Crystal, Symmetry, System, Functional, Average outward relaxation of the first-neighbor shell around the defect [Å], Largest host-atom relaxation distance [Å]
PdGa₄Al, I4/mcm, "neutral gallium-on-aluminum antisite (GaAl), cell size N_atoms = 24", DFT-r2SCAN, 0.015, 0.016
HfW2Fe9, R-3m, "neutral Fe vacancy (6-fold site), 36-atom cell", DFT-r2SCAN, -0.159, 0.180
MgPtPdAg, Pmmm, "neutral Mg vacancy, 32-atom cell", DFT-r2SCAN, -0.027, 0.099
Sr₄YTe₅, I4/m, "neutral tellurium monovacancy (VTe) (next to 4 Sr and 2 Y), cell size N_atoms = 30", DFT-r2SCAN, -0.011, 0.197
Sc₃FeC₃, Cmcm, "neutral scandium monovacancy (VSc) (site 2 of 2), cell size N_atoms = 28", DFT-PBEsol, 0.089, 0.186
AsTe₂, P2₁, "neutral arsenic monovacancy (VAs) (site 1 of 2), cell size N_atoms = 36", r2SCAN+D3(BJ), 0.134, 0.851
ZnGa₂SnN₄, Pmm2, "neutral nitrogen monovacancy (VN) (next to 2 Ga and 2 Zn), cell size N_atoms = 32", DFT-r2SCAN, 0.031, 0.166
Nb₃WV₂C₆, Pm, "neutral carbon monovacancy (v(C)) (site 5 of 6), cell size N_atoms = 24", DFT-r2SCAN, 0.069, 0.245
Pd₉AgZn₂, P4/mmm, "neutral palladium monovacancy (VPd) (site 2 of 4), cell size N_atoms = 48", DFT-r2SCAN, -0.060, 0.126
HfGaAl2, I4/mmm, "neutral Hf-on-Al antisite, 36-atom cell", DFT-r2SCAN, 0.042, 0.096
barium titanate, C2/m, "neutral oxygen monovacancy (VO) (site 2 of 3), cell size N_atoms = 30", DFT-r2SCAN, 0.066, 1.406
HfTi₂C₂N, I4mm, "neutral carbon monovacancy (VC) (next to 4 Hf and 2 Ti), cell size N_atoms = 30", DFT-r2SCAN, 0.069, 0.151